Computed values

Si (Fd-3m) with Sb on 1.56% of the Si sites (7.7×10²⁰ cm⁻³), periodic array of neutral dopants, at the undoped r2SCAN lattice, no spin-orbit coupling by r2SCAN meta-GGA (remark: not checked against measurements) => ratio of free-electron concentration to dopant concentration 1
Nb-doped ZnO (P63mc, 6.25% of Zn sites substituted, 2.6×10²¹ cm⁻³), neutral dopants in a periodic supercell, undoped r2SCAN lattice parameters, without SOC by TASK on r2SCAN geometries (remark: not checked against measurements; one dopant per cell can't show mixed charge states) => ratio of free-electron concentration to dopant concentration 1
Ge (Fd-3m) with P on 0.463% of the Ge sites (2.0×10²⁰ cm⁻³), periodic array of neutral dopants, at the undoped r2SCAN lattice, no spin-orbit coupling, conduction band edge taken at L by TASK on r2SCAN geometries (remark: not checked against measurements) => ratio of free-electron concentration to dopant concentration 1
cubic SiC (3C, F-43m) with 6.25% of the carbon atoms replaced by nitrogen (3.0×10²¹ cm⁻³), neutral dopants in a periodic supercell, undoped r2SCAN lattice parameters, without SOC by r2SCAN meta-GGA (remark: not checked against measurements) => ratio of free-electron concentration to dopant concentration 1
4H-SiC (P63mc) with Sb on 1.56% of the C sites (7.6×10²⁰ cm⁻³), periodic array of neutral dopants, site beside 4 Si (hexagonal), at the undoped r2SCAN lattice, site symmetry 3m, no spin-orbit coupling by LAK on r2SCAN geometries (remark: not checked against measurements; another form is close in energy, and other methods may prefer it) => ratio of free-electron concentration to dopant concentration 1
SnO2 (P42/mnm) doped on the O site at an atomic ratio Br/(Br+O) of 3.12% (1.7×10²¹ cm⁻³), periodic array of neutral dopants, at the undoped r2SCAN lattice, site symmetry m, no spin-orbit coupling by TASK on r2SCAN geometries (remark: not checked against measurements; another form is close in energy, and other methods may prefer it) => ratio of free-electron concentration to dopant concentration 1
cubic SiC (3C, F-43m) with 3.12% of the carbon atoms replaced by antimony (1.5×10²¹ cm⁻³), neutral dopants in a periodic supercell, undoped r2SCAN lattice parameters, without SOC by HSE06 on r2SCAN geometries (remark: not checked against measurements) => ratio of free-electron concentration to dopant concentration 1, calculated Eg (undoped host) 2.223 eV
SiGe (F-43m) with Sb on 3.7% of the Si sites (8.7×10²⁰ cm⁻³), ordered alloy, periodic array of neutral dopants, at the undoped r2SCAN lattice, no spin-orbit coupling by LAK on r2SCAN geometries (remark: not checked against measurements) => ratio of free-electron concentration to dopant concentration 1
3C-SiC (F-43m) with Bi on 3.12% of the C sites (1.5×10²¹ cm⁻³), periodic array of neutral dopants, at the undoped r2SCAN lattice, no spin-orbit coupling by TASK on r2SCAN geometries (remark: not checked against measurements) => ratio of free-electron concentration to dopant concentration 1
β-Ga2O3 (C2/m) with Sn on 1.67% of the Ga sites (6.3×10²⁰ cm⁻³), periodic array of neutral dopants, site beside 6 O, at the undoped r2SCAN lattice, site symmetry m, no spin-orbit coupling by r2SCAN meta-GGA (remark: not checked against measurements) => ratio of free-electron concentration to dopant concentration 1
InGaZnO4 (R3m) with La on 25% of the Zn sites (3.1×10²¹ cm⁻³), crystal with Ga and Zn in separate layers, periodic array of neutral dopants, at the undoped r2SCAN lattice, no spin-orbit coupling by HSE06 on r2SCAN geometries (remark: not checked against measurements) => ratio of free-electron concentration to dopant concentration 1, calculated Eg (undoped host) 2.996 eV
ZnO (P63mc) with Al on 2.78% of the Zn sites (1.2×10²¹ cm⁻³), periodic array of neutral dopants, at the undoped r2SCAN lattice, no spin-orbit coupling by LAK on r2SCAN geometries (remark: not checked against measurements) => ratio of free-electron concentration to dopant concentration 1
InGaZnO4 (R3m) with Nb on 25% of the In sites (3.1×10²¹ cm⁻³), crystal with Ga and Zn in separate layers, periodic array of neutral dopants, at the undoped r2SCAN lattice, site symmetry 3m, no spin-orbit coupling by r2SCAN meta-GGA (remark: not checked against measurements; another form is close in energy, and other methods may prefer it; one dopant per cell can't show mixed charge states; dopant states pin the Fermi level, so the carrier count is an estimate) => ratio of free-electron concentration to dopant concentration 0.42
Si3Ge (P-4m2) with Bi on 4.17% of the Si sites (1.5×10²¹ cm⁻³), ordered alloy, periodic array of neutral dopants, site beside 2 Si and 2 Ge, at the undoped r2SCAN lattice, site symmetry mm2, no spin-orbit coupling by TASK on r2SCAN geometries (remark: not checked against measurements; another form is close in energy, and other methods may prefer it) => ratio of free-electron concentration to dopant concentration 1
GaAs (F-43m) with Se on 3.7% of the As sites (8.1×10²⁰ cm⁻³), periodic array of neutral dopants, at the undoped r2SCAN lattice, no spin-orbit coupling by HSE06 on r2SCAN geometries (remark: not checked against measurements) => ratio of free-electron concentration to dopant concentration 1, calculated Eg (undoped host) 1.318 eV
zinc-blende SiC (3C, F-43m) containing 7.6×10²⁰ Te atoms/cm³ in place of 1.56% of the C atoms, neutral dopants in a periodic supercell, undoped r2SCAN lattice parameters, without SOC by LAK on r2SCAN geometries (remark: not checked against measurements) => ratio of free-electron concentration to dopant concentration 2
heavily doped InAs (F-43m) with 3.12% substitution of As by S ([S] = 5.6×10²⁰ cm⁻³), non-SOC calculation, ordered array of charge-neutral dopants, undoped r2SCAN+rVV10 cell parameters by TASK on r2SCAN geometries (remark: not checked against measurements) => ratio of free-electron concentration to dopant concentration 1
fluorine-doped In2O3 (Ia-3) containing 9.5×10²⁰ cm⁻³ of substitutional F_O (2.08% of that sublattice), neutral dopants in a periodic supercell, undoped r2SCAN lattice parameters, without SOC by LAK on r2SCAN geometries (remark: not checked against measurements) => ratio of free-electron concentration to dopant concentration 1
Mo-doped ZnO (P63mc, 2.78% of Zn sites substituted, 1.2×10²¹ cm⁻³), periodic dopant array, charge state q = 0, cell fixed to the undoped r2SCAN lattice, local symmetry 3m, no SOC by HSE06 on r2SCAN geometries (remark: not checked against measurements; one dopant per cell can't show mixed charge states) => ratio of free-electron concentration to dopant concentration 2
heavily doped InP (F-43m) with 3.7% substitution of P by Te ([Te] = 7.3×10²⁰ cm⁻³), non-SOC calculation, ordered array of charge-neutral dopants, undoped r2SCAN+rVV10 cell parameters by LAK on r2SCAN geometries (remark: not checked against measurements) => ratio of free-electron concentration to dopant concentration 1
InGaZnO4 (R3m) with Nb on 6.25% of the Ga sites (7.7×10²⁰ cm⁻³), crystal with Ga and Zn in separate layers, periodic array of neutral dopants, at the undoped r2SCAN lattice, site symmetry m, no spin-orbit coupling by TASK on r2SCAN geometries (remark: not checked against measurements; another form is close in energy, and other methods may prefer it; one dopant per cell can't show mixed charge states) => ratio of free-electron concentration to dopant concentration 1
heavily doped SiGe (F-43m) with 0.926% substitution of Ge by Bi ([Bi] = 2.2×10²⁰ cm⁻³), ordered alloy, neutral dopants in a periodic supercell, undoped r2SCAN lattice parameters, without SOC by LAK on r2SCAN geometries (remark: not checked against measurements) => ratio of free-electron concentration to dopant concentration 1
Si3Ge (P-4m2 phase) in which phosphorus substitutes for 1.56% of the germanium (1.9×10²⁰ P atoms per cubic centimeter), ordered alloy, neutral dopants in a periodic supercell, undoped r2SCAN lattice parameters, without SOC by r2SCAN meta-GGA (remark: not checked against measurements) => ratio of free-electron concentration to dopant concentration 1
Si3Ge (P-4m2) with P on 4.17% of the Si sites (1.5×10²¹ cm⁻³), ordered alloy, periodic array of neutral dopants, site beside 4 Si, at the undoped r2SCAN lattice, site symmetry -42m, no spin-orbit coupling by HSE06 on r2SCAN geometries (remark: not checked against measurements; another form is close in energy, and other methods may prefer it) => ratio of free-electron concentration to dopant concentration 1
InGaZnO4 (R3m) containing 3.1×10²¹ cm⁻³ of Ta_Ga defects (25% of Ga sites), periodically doped crystal, Ga and Zn segregated by layer, neutral dopants, cell held at the pristine r2SCAN size and shape, no spin-orbit interaction by r2SCAN meta-GGA (remark: not checked against measurements; one dopant per cell can't show mixed charge states; dopant states pin the Fermi level, so the carrier count is an estimate) => ratio of free-electron concentration to dopant concentration 1.27
InGaZnO4 (R3m) with Ce on 25% of the In sites (3.1×10²¹ cm⁻³), crystal with Ga and Zn in separate layers, periodic array of neutral dopants, at the undoped r2SCAN lattice, no spin-orbit coupling by TASK on r2SCAN geometries (remark: not checked against measurements; one dopant per cell can't show mixed charge states; dopant states pin the Fermi level, so the carrier count is an estimate) => ratio of free-electron concentration to dopant concentration 0.14
monoclinic β-Ga2O3 (C2/m) with 4.17% of the Ga atoms replaced by Ce (1.6×10²¹ cm⁻³), charge-neutral periodic doping, site bonded to 6 oxygen atoms, cell fixed to the undoped r2SCAN lattice, dopant site symmetry m, no spin-orbit interaction by LAK on r2SCAN geometries (remark: not checked against measurements; one dopant per cell can't show mixed charge states; dopant states pin the Fermi level, so the carrier count is an estimate) => ratio of free-electron concentration to dopant concentration 0.10
3C-SiC (F-43m) with N on 0.926% of the C sites (4.5×10²⁰ cm⁻³), periodic array of neutral dopants, at the undoped r2SCAN lattice, no spin-orbit coupling by r2SCAN meta-GGA (remark: not checked against measurements) => ratio of free-electron concentration to dopant concentration 1
Hf-doped ZnO (P63mc, 6.25% of Zn sites substituted, 2.6×10²¹ cm⁻³), neutral dopants in a periodic supercell, undoped r2SCAN lattice parameters, without SOC by LAK on r2SCAN geometries (remark: not checked against measurements) => ratio of free-electron concentration to dopant concentration 2
Si3Ge (P-4m2) with P on 12.5% of the Ge sites (1.5×10²¹ cm⁻³), ordered alloy, periodic array of neutral dopants, at the undoped r2SCAN lattice, no spin-orbit coupling by TASK on r2SCAN geometries (remark: not checked against measurements) => ratio of free-electron concentration to dopant concentration 1
InGaZnO4 (R3m) with Sc on 25% of the Zn sites (3.1×10²¹ cm⁻³), crystal with Ga and Zn in separate layers, periodic array of neutral dopants, at the undoped r2SCAN lattice, no spin-orbit coupling by HSE06 on r2SCAN geometries (remark: not checked against measurements) => ratio of free-electron concentration to dopant concentration 1, calculated Eg (undoped host) 2.996 eV
In2O3 (Ia-3) with W on 3.12% of the In sites (9.5×10²⁰ cm⁻³), periodic array of neutral dopants, site beside 6 O, at the undoped r2SCAN lattice, site symmetry 2, no spin-orbit coupling by LAK on r2SCAN geometries (remark: not checked against measurements; another form is close in energy, and other methods may prefer it; one dopant per cell can't show mixed charge states) => ratio of free-electron concentration to dopant concentration 1